Q: What does ωB97M-V without VV10//ωB97X-D3(BJ) give for gaseous IrH(CO) (name: carbonylhydridoiridium) (remark: not checked against measurements)?
A: The mean static electronic polarisability is 8.45 Å³.

Task: estimate the ωB97M-V//ωB97X-D3(BJ) result for gaseous Mo(NtBu)(NH2)⁺ (triplet, cation of: amido(tert-butylimido)molybdenum) (remark: the singlet is spin-contaminated, so the true gap is probably about twice this).
Answer: singlet–triplet splitting ΔE_ST (singlet minus triplet, no ZPE) 0.36 eV

Task: estimate the r²SCAN + dilute-defect thermodynamics result for Mo on the Al site (Mo_{Al}) in Mo₃Al (Pm3̄n) (remark: not checked against measurements).
Answer: effective energy of formation of the defect at low temperature, stoichiometric crystal 1.38 eV

Task: estimate the rev-vdW-DF2//r²SCAN+rVV10 result for the reaction O-H* + Hf(MeCp)2Me(OMe) → O-Hf(MeCp)2(OMe)* + CH4 (Hf(MeCp)2Me(OMe) = methoxo(methyl)bis(methylcyclopentadienyl)hafnium) on amorphous SiO2 with 4.1 OH per nm² (1.45 nm² cell) (remark: r2SCAN+rVV10 missed its lab check on barriers; a lower path may exist; one patch of a glass that a learned potential made; the reference surface relaxed to a lower form; the slab has a lower form).
Answer: E_TS − E_IS, with the adsorbed state as initial state (IS) 0.73 eV and energy of the transition state with respect to the separated reactants -0.72 eV

Task: estimate the r²SCAN result for an O atom (bonded to 1 In, 1 Ga and 1 Zn at 1.83 to 2.11 Å) in amorphous In-Ga-Zn-O (In:Ga:Zn = 2:1:1) (melt-quench model no. 4, without defects) (remark: such values missed their lab check; a learned potential made the glass).
Answer: ¹⁷O quadrupolar coupling constant C_Q -4.50 MHz and asymmetry parameter η of the electric field gradient tensor 0.65

Q: What does RPBE//r²SCAN+rVV10 give for the reaction H2O(g) → O(surface) + H2(g) on O-covered Al(110) at a coverage of 26.7 O atoms/nm², starting from the clean surface (A = 0.90 nm² per surface cell) (remark: r2SCAN+rVV10 missed its lab check; a rebuilt layer, which a real surface needn't reach)?
A: The coverage-averaged reaction energy, 0 → this coverage is -2.06 eV.

Q: What does r²SCAN give for Heusler Cu₂ZrAl (remark: not checked against measurements)?
A: The (ħω_p)² is 30.0 eV².

Q: What does DD-RSH-CAM give for Zr on Ge's site in cristobalite-like GeSe2 (I-42d)?
A: The closest zirconium–selenium distance, charge state +2 is 2.55 Å, the zirconium displacement from the lattice site in the +2 charge state is 1.88 Å, the closest zirconium–selenium distance, charge state 0 is 2.52 Å, the zirconium displacement from the lattice site in the 0 charge state is 0.02 Å, the closest zirconium–selenium distance, charge state -2 is 2.57 Å and the zirconium displacement from the lattice site in the -2 charge state is 0.44 Å.

Task: estimate the HSE result for a S atom occupying an O lattice site (S_{O}) in cubic dysprosium sesquioxide (atoms exchanged with reservoirs of the pure elements) (remark: an unsure finite-size correction; the guest's 4f shell is frozen; not checked against measurements).
Answer: formation energy (charge +6, Fermi level at VBM) -3.35 eV

Q: What does r²SCAN give for a Ga atom (neighbours O at 1.93, 1.94, 1.97, 1.97 and 1.98 Å; nearest metal Ga at 2.84 Å; 2.22 Å from the defect) at interstitial H (charge 0; as unbonded H; nearest metals Ga at 2.2 Å, Ga at 2.9 Å, Ga at 3.0 Å, Ga at 3.1 Å and Ga at 3.1 Å) in amorphous In-Ga-O with In:Ga = 1:5 (remark: a learned potential made the glass; this method's Ga and In couplings were 30 to 70% too small in two measured radicals; the isotropic part lacks core polarization; this form is never the stable one in HSE06)?
A: The isotropic ⁶⁹Ga hyperfine interaction A_iso is -116 MHz, the ⁶⁹Ga principal HFCC (smallest in magnitude) is -100 MHz, the principal ⁶⁹Ga hyperfine coupling constant of intermediate magnitude is -123 MHz and the largest-magnitude principal value of the ⁶⁹Ga hyperfine tensor is -125 MHz.

Q: What does r²SCAN+rVV10 give for the reaction MoO2Cl2 → MoO2Cl* + Cl* at a full inhibitor layer of acetylacetone (enol) (bound by Hacac → C5H7O2* + ½ H2; 3.4 per nm²) on pristine TiN(100) (slab cell with a surface area of 1.78 nm²)?
A: The net Bader charge of the reacting Ti atom at the TS is 1.96 e, the net Bader charge of the reacting Mo atom at the TS is 2.26 e and the net Bader charge of the reacting Cl atom at the TS is -0.67 e.

Task: estimate the r²SCAN molecular dynamics result for one impact of a neutral 50 eV Ar atom on bare Si(100) p(2x2) slab with tilted dimers (incident at 75° from the normal, on a line that passes 0.90 Å from Si at the top and 1.96 Å from Si 0.7 Å below the top, slab at 0 K, depths below the host's highest atom, negative above it) (remark: one trajectory, not a mean).
Answer: instantaneous penetration depth of the projectile at 26 fs -2.25 Å, instantaneous penetration depth of the projectile at 30.2 fs -2.11 Å, instantaneous penetration depth of the projectile at 51.2 fs -1.44 Å, instantaneous penetration depth of the projectile at 61.8 fs -1.25 Å, instantaneous penetration depth of the projectile at 69.6 fs -1.40 Å and instantaneous penetration depth of the projectile at 88.8 fs -2.05 Å

Q: What does PBEsol ΔSCF on r²SCAN+rVV10 geometries give for a C atom (bonded to H and 2 C, and to W of the surface) of intact adsorbed Ru(EtCp)2 on bare W(110) (coverage 0.88 per nm²) (remark: not checked against measurements; partly dissociated, with a bond stretched by over 18%)?
A: The C 1s BE shift from Ru(EtCp)2 vapor (reference atom: C bonded to H, 2 C and Ru, with heavy neighbors at 1.43, 1.43 and 2.18 Å), with the work function of the surface before adsorption added is -1.02 eV.

Task: estimate the r²SCAN result for a Ga atom (bonded to 4 O; 3.24 Å from the defect) at interstitial H (charge -1; as a hydroxyl; nearest metals In at 2.7 Å, In at 2.8 Å, Ga at 3.2 Å, In at 3.5 Å and Zn at 3.5 Å) in amorphous phase of InGaZnO₄ (270 K/ps quench) (remark: not checked against measurements; a learned potential made the glass; it may ionize in a larger cell; metals trap two of the electrons, and in HSE06 such forms are almost never as stable as charge +1; without the cell's charged background, about 0.2 eV higher per unit of positive charge; with the core hole its sign may differ).
Answer: initial-state Ga 1s core-level shift (CLS) from the mean Ga binding energy in the defect-free film -0.14 eV and initial-state chemical shift of the Ga 1s XPS binding energy from the same atom's defect-free value -0.11 eV

Q: What does rev-vdW-DF2//r²SCAN+rVV10 give for the reaction O(surface) + 2 HF(g) → 2 F(surface) + H2O(g) on initially bare monoclinic HfO₂ (1̄11) surface after exchanging 1.5 O nm⁻² for 2 F apiece (A = 1.31 nm² per surface cell) (remark: not checked against measurements)?
A: The coverage-averaged reaction energy, 0 → this coverage is -2.31 eV and the avg. reaction energy, initial coverage 0.8 nm⁻², final coverage as stated is -2.25 eV.

Q: What does ωB97X-D3(BJ) give for the gas-phase protolysis SiF4 + N2H4 → SiF3NHNH2 + HF?
A: The interatomic distance R(Si-N) of the newly created bond in the first product is 1.68 Å, the Mayer bond order of the new Si-N bond in the first product is 1.27, the q_Hirshfeld(Si) in product 1 is 0.60 e, the new H–F bond length in the second product is 0.93 Å and the MBO of the newly formed H–F bond in product 2 is 0.97.

Task: estimate the r²SCAN+rVV10 result for the reaction AsH3(g) → AsH2* + H* (dissociative adsorption; AsH2 goes to the Ga atom and H to the P atom) at the two atoms of one dimer (bare Ga and bare P) on clean GaP(001)-2×4 with mixed dimers (2.36 nm² cell).
Answer: net Bader charge of the reacting Ga atom at the saddle point 0.43 e, net Bader charge of the reacting P atom at the saddle point -0.76 e, net Bader charge of the reacting As atom at the saddle point 0.35 e and net Bader charge of the reacting H atom at the saddle point 0.03 e

Task: estimate the PBEsol ΔSCF on r²SCAN+rVV10 geometries result for a Si atom (bonded to 3 C and Cl) of intact adsorbed SiMe3Cl on clean Co(0001) surface (coverage 1.19 × 10¹⁴ cm⁻²) (remark: its lab check passed, but had no case like this; at best metastable, as a reacted form is lower; the hole is probably overscreened in this small cell).
Answer: Si 2p3/2 binding energy (referenced to the Fermi level, calibrated to one measured line) 101.22 eV

Q: What does scalar-relativistic MP2 give for the Cl + Mo system (two neutral atoms in free space) (lowest state found, classical two-body scattering using the repulsive portion of V(R), COM collision energy) (remark: not checked against measurements)?
A: The diffusion cross-section Q⁽¹⁾ at E = 100 eV is 3.91 Å², the diffusion cross-section Q⁽¹⁾ at E = 300 eV is 2.40 Å², the diffusion cross-section Q⁽¹⁾ at E = 1000 eV is 1.22 Å² and the diffusion cross-section Q⁽¹⁾ at E = 3000 eV is 0.588 Å².

Task: estimate the r²SCAN+rVV10 result for the reaction Ru(EtCp)2 → C14H17Ru* + H* (by C-H scission; Ru(EtCp)2 = bis(ethylcyclopentadienyl)ruthenium) at a full inhibitor layer of pyrrole (bound by pyrrole → C4H4N* + ½ H2; 4.0 per nm²), less one molecule per cell, on clean Cu(111) surface (slab cell with a surface area of 1.48 nm²) (remark: not checked against measurements).
Answer: energy of the transition state with respect to the separated reactants 0.58 eV, E_TS − E_IS, with the adsorbed state as initial state (IS) 1.69 eV, inhibitor-induced shift in transition-state energy (inhibited minus uninhibited surface, each at its best site) 0.62 eV and ΔE_rxn (separated reactants → adsorbed products) 0.22 eV

Q: What does ωB97M-V//ωB97X-D3(BJ) give for gaseous Sn(NMe2)⁻ (anion of: (dimethylamido)tin)?
A: The ground-state multiplicity is 3.

Q: What does r²SCAN give for an In atom (bonded to 6 O; 3.39 Å from the defect) at interstitial H (charge -1; as H on metal; nearest metals In at 1.8 Å, In at 2.3 Å, In at 2.5 Å, In at 2.5 Å and In at 3.2 Å) in am-In₂O₃ (remark: not checked against measurements; a learned potential made the glass; usually not the lowest form at this charge; without the cell's charged background, about 0.2 eV higher per unit of positive charge; with the core hole its sign may differ)?
A: The initial-state In 1s core-level shift (CLS) from the mean In binding energy in the defect-free film is 0.41 eV and the initial-state chemical shift of the In 1s XPS binding energy from the same atom's defect-free value is 0.09 eV.

Task: estimate the rev-vdW-DF2 result for the decomposition of surface-bound SiIOCH(CH₃)₂ to surface-bound CH₃CH(CH₃)O and SiI on silicon-terminated C54-TiSi₂(111).
Answer: d_TS(O-Si), breaking bond 2.09 Å, imaginary frequency of the transition state (magnitude, rigid slab) 92 1/cm, net Bader charge of the adsorbate at the transition state -0.80 e and ZPVE correction to the forward barrier height -0.03 eV

Task: estimate the RPBE//rev-vdW-DF2 result for the reaction AlClF* → AlF* + Cl* on Al/Rh-terminated RhAl(110) (remark: this method puts whole depositions too far uphill).
Answer: ΔE_rxn (species adsorbed separately) 0.17 eV

Q: What does r²SCAN+rVV10 give for the band of the scissor of GeH2 bonded to two Ge (2 modes per cell) at the reacting site before the step H* + H* → H2(g) (with both atoms from the first of two neighbouring top atoms that aren't dimerised (GeH-H and GeH-H); each site atom also has an outer H) on (2×1) phase of H-covered Ge(001) (A_cell = 2.6 nm²) (remark: not checked against measurements; this method's intensities are noisy on Si and Ge, and weak ones by twofold or more)?
A: The infrared intensity per cell for polarization perpendicular to the surface is 23 km/mol.

Task: estimate the rev-vdW-DF2 result for COOH adsorbed on Ir(111) (remark: this method missed its lab check).
Answer: ΔE_f (vs. H₂O(g), CH₄(g), H₂(g)) 1.02 eV

Task: estimate the transition-state theory on r²SCAN+rVV10 (no better than guessing on published processes) result for the initial uptake of tricarbonyl(cycloheptatriene)molybdenum with no inhibitor on bare Mo(110) versus amorphous Si₃N₄ with 4.3 NH₂ and 4.3 NH per nm² (precursor partial pressure 10 Pa) (remark: this method missed its lab check on sticking probabilities; first steps on ideal surfaces, not a film's selectivity; one patch of a glass that a learned potential made; the slab has a lower form; this approach missed its lab check on selectivity; uptake on Mo(110) may be too high).
Answer: orders of magnitude by which uptake on Mo(110) is faster than on Si₃N₄ at 150 °C 13.5, orders of magnitude by which uptake on Mo(110) is faster than on Si₃N₄ at 250 °C 12.0 and orders of magnitude by which uptake on Mo(110) is faster than on Si₃N₄ at 350 °C 11.0

Task: estimate the DD-r²SCAN result for an Ag atom occupying a Ga lattice site (Ag_{Ga}) in wurtzite gallium mononitride (P6₃mc) (net spin moment: 3 μB for charge +1, 2 μB for charge 0).
Answer: (+/0) thermodynamic transition level above the valence band edge 0.93 eV and (+/0) thermodynamic transition level below the conduction band edge 2.76 eV

Task: estimate the PBE0-D3(BJ)//ωB97X-D3(BJ) result for gaseous PH3 (name: phosphine) (remark: not checked against measurements).
Answer: adiabatic ionization energy 9.72 eV

Task: estimate the B2GP-PLYP-D3(BJ)//ωB97X-D3(BJ) result for the gas-phase electron-impact dissociative ionization AlHI + e⁻ → H⁺ + AlI + 2e⁻ (remark: not checked against measurements).
Answer: thermodynamic threshold energy at 0 K 15.09 eV

Q: What does ωB97M-V/SMD//B3LYP-D4 give for the fourth transition state in the aqueous cleavage of the Sn-O bond of Sn(CH3)(OH)2-OSn(OH)2CH3 (a cluster model of a tin-oxo resist) by HF2⁻ (3 further explicit waters, etchant at 1 mol/L, a path on which the metal first binds the new group; at this point: Sn-O breaks)?
A: The Sn(central)–O(leaving) Wiberg index is 0.10, the IAO charge on the central Sn atom is 1.88 e and the net atomic charge of the leaving O from IAO population analysis is -0.91 e.

Q: What does HSE06 on r²SCAN geometries give for a Zn atom (bonded to 4 O; 2.71 Å from the defect) at interstitial H (charge -1; as a hydroxyl; nearest metals In at 2.6 Å, Zn at 2.7 Å, In at 2.8 Å, Zn at 2.8 Å and Zn at 2.9 Å) in amorphous In-Zn-O with In:Zn = 1:2 (remark: such values missed their lab check; a learned potential made the glass; metals trap two of the electrons, and in HSE06 such forms are almost never as stable as charge +1; includes a lasting rearrangement of the glass)?
A: The ⁶⁷Zn C_Q is 7.7 MHz.